DFT results

solid Ag3(C8H10F3N2)3 (C8H10F3N2 has SMILES CC(C)(C)c1cc(C(F)(F)F)[n-]n1), molecular solid, space group P21/c, 4 f.u. per primitive cell, ordered approximation to the disordered crystal; rev-vdW-DF2; D_calc 2.050 g/cm3; length of the unique-axis lattice vector 9.535 Å
La-doped wurtzite Zn0.67Mg0.33O with La on 4.17% of cation sites and charge-compensating vacancies on 2.08% of cation sites, fully relaxed, single Zn29Mg16La2O48 SQS; r2SCAN+rVV10; mass density ρ 4.826 g/cm3; effective polar phonon frequency perpendicular to the c axis 411 cm-1; ω_eff,∥ of the polar phonons (∥ c) 350 cm-1